Formula; Symmetry; System; Functional; Lattice thermal conductivity κL in the c direction at 300 K from the phonon BTE with the r2SCAN functional [W/m-K]
potassium sodium gallium antimonide (KNaGa2Sb8); Pmn21; temperature: 300; r2SCAN+rVV10; 0.38
K4GeTe4; P-43n; temperature: 300; r2SCAN+rVV10; 0.53
BaSnTeO6; P312; temperature: 300; r²SCAN; 3.79
Ru2ZrGe; Fm-3m; temperature: 300, grain: 20; r2SCAN+rVV10; 20.05
Cd2SeS; P-4m2; temperature: 300; r²SCAN; 8.84
ZnAl2GeN4; P-42m; temperature: 300, grain: 20; r²SCAN; 75.62
GaGe2Si4As; Pmm2; temperature: 300; r²SCAN; 39.70